At the DFT-PBEsol level, NaCaCdP (F-43m) shows an enthalpy of formation of -0.4 eV/atom.